Within DFT-r2SCAN, Tc5Si3 (I4/mcm, no. 140) is found to have a theoretical band gap of 0.00 eV.

silicon carbide (P-3m1, no. 164) was studied in HSE06 with spin-orbit coupling where it matters, averaged at 300 K, over all directions, where its mean hole mass in HSE06 equals 1.03 mₑ. Experimentally, SiC (phase not stated) has a hole mass of 1 m_e (mean value).

The (100) surface of AgZnAuI4 (I-4) was studied in DFT-r2SCAN, where its surface energy equals 0.07 J/m².

Within DFT-HSE06, TiSi2N4 (P-3m1, no. 164) is found to have a theoretical least direct gap of 2.81 eV and a density of 3.49 g/cm³.

K2HfTe2Cl (P-3m1) (wavelength: 555, thickness: 200) was studied in DFT-PBEsol, where its least plasma energy over polarisations equals 0.16 eV, its ratio of the second-greatest to the greatest of the three principal plasma energies equals 1, its width of the clear window above the lowest plasmon equals 0.00 eV, its reflectance at 555 nm equals 16 %, its plasmonic quality −ε1/ε2 at 555 nm equals 0.00 and its lightness L* equals 49.

Li3Mn3Sn2 (Cmmm, no. 65) was studied in DFT-r2SCAN, where its density equals 5.14 g/cm³, its cohesive energy equals 2.83 eV/atom and its states at Fermi level equals 0.209 per eV per atom.

Within DFT-r2SCAN, the (111) facet of magnesium silicide (Fm-3m, no. 225) is found to have an ionization potential of 3.36 eV.

Within r²SCAN+U, CrRhF6 (R-3, no. 148) is found to have a bulk modulus of 56 GPa.